Simulation summary

amorphous InGaZnO4, O atom (bonded to 2 In and 2 Zn; 2.75 Å from the defect) at an O vacancy holding two H (charge 0; as two H on metals; the missing O was bonded to 3 In and 1 Zn; nearest metals In at 2.1 Å, In at 2.3 Å, Zn at 2.3 Å, In at 2.4 Å and Zn at 2.9 Å) by HSE06 on r2SCAN geometries (remark: such values missed their lab check; a learned potential made the glass; includes a lasting rearrangement of the glass) => oxygen-17 quadrupolar coupling C_Q -4.23 MHz
a-Ta₂O₅ (4.7 OH/nm²), bis(ethylcyclopentadienyl)ruthenium adsorbed on a full inhibitor layer of trimethoxy(propyl)silane (bound by Si(nPr)(OMe)3 + H* → SiC5H13O2* + CH4O; 1.6 per nm²), 1.27 nm² periodic slab model by r2SCAN+rVV10 (remark: one patch of a glass that a learned potential made; the slab has a lower form) => d_min(C_molecule–H_surface) 2.45 angstrom, z-position of the precursor Ru relative to the top heavy atom of the undisturbed layer -0.3 angstrom, total Bader charge of the adsorbed molecule 0.02 e